Q: What does MACE-MPA-0 (machine-learned potential) give for CoFe2O4 in Fd-3m?
A: The volume is 11.4 Å³/atom.

Task: estimate the PBE+D3(BJ) result for Ga2Al4As2PSb3 in Pm.
Answer: volume 25.3 Å³/atom

Q: What does PET-OMat-S (machine-learned potential) give for orthorhombic AsGaIn2P2 in Imm2, No. 44?
A: The volume is 25.5 Å³/atom.

Task: estimate the vdW-DF-C09 result for cubic perovskite cesium magnesium fluoride.
Answer: volume 14.8 Å³/atom